DFT results

A vanadium dopant on a hafnium site in a sheet of HfSTe (with 8.33% vanadium and +2% equibiaxial strain in the sheet plane) was studied in PBE, where its z_max − z_min of the atomic positions equals 3.142 Å, its mean distance between the dopant and its 3 nearest neighbours equals 2.546 Å and its areal strain based on area per atom equals 0.000 %.

Within PBE+D3(BJ), a sheet of H2CuSO5 (P-1) (2 layers) is found to have a z_max − z_min of the atomic positions of 10.35 Å and a mean interlayer d-spacing of 5.070 Å.

Ge_S× in a sheet of Ge2SSe (36-atom simulation cell) was studied in PBEsol, where its z_max − z_min of the atomic positions equals 3.190 Å, its mean outward relaxation of the nearest neighbours around the defect equals -0.153 Å and its maximum host-atom displacement Δr_max equals 0.412 Å.

Within PBEsol, Ta_Hf in a sheet of Hf2ZrSe6 (with 16.7% tantalum) is found to have a z_max − z_min of the atomic positions of 3.220 Å, a mean distance between the dopant and its 6 nearest neighbours of 2.599 Å and an areal strain based on area per atom of -1.752 %.

Within PBEsol, a neutral Cl vacancy in a sheet of CdCl2 (36-atom cell) is found to have a z_max − z_min of the atomic positions of 3.026 Å, a mean outward relaxation of the nearest neighbours around the defect of -0.065 Å and a maximum host-atom displacement Δr_max of 0.172 Å.

V_S× (next to 1 Hf and 2 Ti) in a sheet of Hf2ZrTiS8 (36-atom simulation cell) was studied in PBEsol, where its z_max − z_min of the atomic positions equals 3.100 Å, its mean outward relaxation of the nearest neighbours around the defect equals 0.399 Å and its maximum host-atom displacement Δr_max equals 0.409 Å.

Cl_Se (next to 1 Hf and 2 Ta) in a sheet of HfTaSe4 (with 12.5% chlorine and -3% equibiaxial strain in the sheet plane) was studied in PBE, where its z_max − z_min of the atomic positions equals 3.562 Å, its mean distance between the dopant and its 3 nearest neighbours equals 2.641 Å and its areal strain based on area per atom equals 0.000 %.

Within PBEsol, a neutral Ga-on-Se antisite (site 3 of 3) in a sheet of Ga8Se7S (32-atom cell) is found to have a z_max − z_min of the atomic positions of 4.983 Å, a mean outward relaxation of the nearest neighbours around the defect of 0.217 Å and a maximum host-atom displacement Δr_max of 0.272 Å.